DFT results

## substitutional F at the O site in amorphous InGaZnO4, O site with Ga–O = 1.83 Å and Zn–O = 1.93, 1.96 Å before defect formation
HISS results
remark: a learned potential made the glass; not checked against measurements; one site in one model; one of its charges may have a lower form; the ion has left its site, so it's more like an interstitial near a neutral vacancy; includes a lasting rearrangement of the glass
(+/−) charge transition level below the CBM: -0.77 eV

## oxygen vacancy in amorphous In–Sn–O (In:Sn = 1:1), averaged over 3 sites with 1 In and 2 Sn around the O site
HSE06 results
remark: a learned potential made the glass; not checked against measurements; the RPA puts such levels lower in energy; some of its traps are shallow in r2SCAN, and may ionise in a larger cell
(2+/0) charge transition level below the CBM: -0.58 eV
E_c − E(+2/0), both charge states taken after any downhill hop: -0.58 eV
+2/0 transition level below the conduction band, with both charges kept at one site: -0.32 eV

## tetragonal GeSi3 (space group P-4m2), Ge-site N, ordered alloy
DD-RSH-CAM results
remark: this method missed its lab check
(0/−) charge transition level below the CBM: 0.18 eV

## substitutional N on the O site in amorphous In-Ga-O (In:Ga = 1:5), at an O site with original Ga–O bond lengths of 1.84, 1.85 and 2.14 Å
HISS results
remark: a learned potential made the glass; not checked against measurements, and a related check on crystals missed; a single hole may be bound too weakly; one site in one model
(+/0) charge transition level below the CBM: 1.62 eV
(0/−) charge transition level below the CBM: 0.96 eV
(+/0) charge transition level above the VBM: 2.59 eV
(0/−) charge transition level above the VBM: 3.25 eV

## interstitial O in amorphous In-Ga-Zn oxide (In:Ga:Zn = 3:2:1), at a site where it rests at charge 0 as a peroxide ion, with O bonded to Ga at 1.88 Å, In at 2.26 Å, and O bonded to In at 2.10 Å, In at 2.24 Å
HSE06 (relaxed in HSE06) results
remark: a learned potential made the glass; not checked against measurements, and a related check on crystals missed; the RPA puts such levels lower in energy; one site in one model
(0/2−) charge transition level below the CBM: 0.90 eV

## 3R-MoS2 (space group R3m), Co on Mo's site
DD-RSH-CAM results
remark: less sure for a partly filled d or f shell; this method missed its lab check
(−/2−) charge transition level below the CBM: 0.50 eV

## interstitial H in amorphous SnO2, 156-atom sample no. 2
HSE06 results
remark: a learned potential made the glass; not checked against measurements; the RPA puts such levels lower in energy
charge transition level ε(+1/-1) below the CBM using the lowest-energy site of each charge state (-1 state restricted to the hydride): -1.32 eV
depth of the thermodynamic transition level ε(+1/-1) below the CBM, using the most stable site for each charge: -0.62 eV

## substitutional nitrogen impurity (N_O) in amorphous In-Ga-Zn-O of composition In:Ga:Zn = 1:4:1, at an O site with original Ga–O bond lengths of 1.85, 1.91 and 2.01 Å
r²SCAN results
remark: a learned potential made the glass; not checked against measurements, and a related check on crystals missed; a single hole may be bound too weakly; one site in one model; includes a lasting rearrangement of the glass
(0/−) charge transition level below the CBM: 0.71 eV
(0/−) charge transition level above the VBM: 0.85 eV

## a-Ga-Zn-O (Ga:Zn = 5:1) containing an O_i defect, site where it relaxes to a peroxide ion in the 0 charge state, with one O coordinated to Ga at 1.92 and 2.02 Å and the other to Zn at 1.99 Å and Ga at 2.05 Å
r²SCAN results
remark: a learned potential made the glass; not checked against measurements, and a related check on crystals missed; a single hole may be bound too weakly; one site in one model
(0/−) charge transition level below the CBM: 1.69 eV
(−/2−) charge transition level below the CBM: 1.59 eV
(0/−) charge transition level above the VBM: 0.55 eV
(−/2−) charge transition level above the VBM: 0.64 eV

## a-In-Mg-O (In:Mg = 5:1) containing an H_i defect, 145-atom supercell, sample 2
r²SCAN results
remark: a learned potential made the glass; not checked against measurements; the RPA puts such levels lower in energy
charge transition level ε(+1/-1) below the CBM using the lowest-energy site of each charge state (-1 state restricted to the hydride): -1.32 eV

## interstitial H in amorphous In2O3 (in cells of 150 atoms), 150-atom supercell, sample 1
HSE06 results
remark: a learned potential made the glass; not checked against measurements; the RPA puts such levels lower in energy
charge transition level ε(+1/-1) below the CBM using the lowest-energy site of each charge state (-1 state restricted to the hydride): -1.51 eV
depth of the thermodynamic transition level ε(+1/-1) below the CBM, using the most stable site for each charge: -0.90 eV

## a-Ga-Zn-O (Ga:Zn = 1:1) containing an O_i defect, averaged over sites
HSE06 (relaxed in HSE06) results
remark: a learned potential made the glass; not checked against measurements, and a related check on crystals missed; the RPA puts such levels lower in energy
(0/2−) charge transition level below the CBM: 1.46 eV

## substitutional N on the O site in amorphous Ga-Zn-O (Ga:Zn = 1:2), at an O site with original Ga–O bonds of 1.89 and 1.95 Å and Zn–O bonds of 2.09 and 2.15 Å
r²SCAN results
remark: a learned potential made the glass; not checked against measurements, and a related check on crystals missed; a single hole may be bound too weakly; one site in one model; may include the glass's own relaxation
(+/0) charge transition level below the CBM: 0.50 eV
(0/−) charge transition level below the CBM: 0.76 eV
(+/0) charge transition level above the VBM: 1.08 eV
(0/−) charge transition level above the VBM: 0.82 eV

## substitutional F on the O site in amorphous In-Ga-O (In:Ga = 1:1), site: O, original bonds: O–Ga 1.88 Å, O–Ga 1.90 Å, O–In 2.18 Å
HSE06 (relaxed in HSE06) results
remark: a learned potential made the glass; not checked against measurements; one site in one model; one of its charges may have a lower form; a lower form exists; may include the glass's own relaxation; it settled at another place or with other bonds
(+/−) charge transition level below the CBM: -0.89 eV

## H_i in a-In-Sn-Zn-O (In:Sn:Zn = 3:1:2), 145-atom supercell, sample 2
DD-PBE0 results
remark: a learned potential made the glass; not checked against measurements
charge transition level ε(+1/-1) below the CBM using the lowest-energy site of each charge state (-1 state restricted to the hydride): -0.85 eV
depth of the thermodynamic transition level ε(+1/-1) below the CBM, using the most stable site for each charge: -0.44 eV

## interstitial O2 in amorphous InGaZnO_x (In:Ga:Zn = 2:1:3), at a site beside a void where it rests at charge 0 as a triplet O2 molecule, with O bonded to Zn at 2.36 Å, Zn at 2.43 Å, and O bonded to Zn at 2.20 Å
HSE06 (relaxed in HSE06) results
remark: a learned potential made the glass; not checked against measurements, and a related check on crystals missed; one site in one model; includes a lasting rearrangement of the glass
(−/2−) charge transition level below the CBM: 1.10 eV

## O_i in a-In-Ga-Zn-O (In:Ga:Zn = 1:1:4), site hosting a peroxo group at defect charge 0, one O having Zn and In neighbors at 2.00 and 2.20 Å respectively, its partner two Zn at 1.97 and 1.99 Å
HSE06 (relaxed in HSE06) results
remark: a learned potential made the glass; not checked against measurements, and a related check on crystals missed; one site in one model; includes a lasting rearrangement of the glass; a lower form of another sort isn't counted
(0/−) charge transition level below the CBM: 0.64 eV
(−/2−) charge transition level below the CBM: 1.31 eV
(0/−) charge transition level above the VBM: 1.79 eV
(−/2−) charge transition level above the VBM: 1.12 eV

## a-In-Sn-O (In:Sn = 5:1) containing an H_i defect, 155-atom supercell, sample 2
HSE06 results
remark: a learned potential made the glass; not checked against measurements; the RPA puts such levels lower in energy; corrected for the glass's own relaxation
charge transition level ε(+1/-1) below the CBM using the lowest-energy site of each charge state (-1 state restricted to the hydride): -1.38 eV
depth of the thermodynamic transition level ε(+1/-1) below the CBM, using the most stable site for each charge: -1.05 eV

## H_i in a-In-Hf-Zn-O (In:Hf:Zn = 3:1:2), 145-atom supercell, sample 2
r²SCAN results
remark: a learned potential made the glass; not checked against measurements; the RPA puts such levels lower in energy; the trap may ionise in a larger cell
depth of the thermodynamic transition level ε(+1/-1) below the CBM, using the most stable site for each charge: -0.83 eV

## H_i in a-In-Ga-Sn-O (In:Ga:Sn = 4:1:1), 155-atom supercell, sample 3
r²SCAN results
remark: a learned potential made the glass; not checked against measurements; the RPA puts such levels lower in energy
charge transition level ε(+1/-1) below the CBM using the lowest-energy site of each charge state (-1 state restricted to the hydride): -1.43 eV

## alpha-germanium monoselenide (space group Pnma), Se-site Cl
DD-RSH-CAM results
remark: a charge may not be stable; this method missed its lab check
(+/−) charge transition level below the CBM: 0.06 eV

## a-In-Ti-O (In:Ti = 5:1) containing an H_i defect, 155-atom supercell, sample 3
HSE06 results
remark: a learned potential made the glass; not checked against measurements; the RPA puts such levels lower in energy
charge transition level ε(+1/-1) below the CBM using the lowest-energy site of each charge state (-1 state restricted to the hydride): -0.91 eV
depth of the thermodynamic transition level ε(+1/-1) below the CBM, using the most stable site for each charge: -0.49 eV